First-principles data

elementary step Ni(CH<sub>2</sub>CHCH<sub>2</sub>)<sub>2</sub>* → Ni(CH<sub>2</sub>CHCH<sub>2</sub>)(CH<sub>2</sub>CCH<sub>2</sub>)* + H* on δ-phase Ni<sub>2</sub>Si(100) in the b < a < c axis setting (Ni termination) with Si pre-adsorbed at 13.4 per nm², slab cell with a surface area of 1.05 nm² by optB88-vdW//rev-vdW-DF2 (remark: the same calculation in rev-vdW-DF2 missed its lab check on clean surfaces' barriers; the barrier may be far too high, as the path may not begin at the reactant's lowest pose; the surface itself rearranges; the clean surface was searched harder than the layer; DFT didn't follow the whole path; it binds differently on the clean surface) -> change in apparent activation energy relative to the clean surface, both measured from the gas phase 0.51 eV